DFT results

We ran DFT-r2SCAN on migration of the nitrogen interstitial in Ti2AlC [P6_3/mmc] (highest-lying saddle configuration for diffusion in 3D, nitrogen neighboured by 1 C, host carbon dislodged from lattice sites) and found that its vibrational energy ħω of N in the fixed host (lower of two modes across the path) is 60 meV and its vibrational energy ħω of N in the fixed host (higher of two modes across the path) is 63 meV. When nitrogen trapped by the carbon vacancy in Ta2C [P-3m1] (N at a site neighboring 6 Ta) is calculated with DFT-r2SCAN, the vibrational energy ħω of N in the fixed host (lowest of three modes) is 63 meV, the vibrational energy ħω of N in the fixed host (middle of three modes) is 67 meV and the vibrational energy ħω of N in the fixed host (highest of three modes) is 67 meV.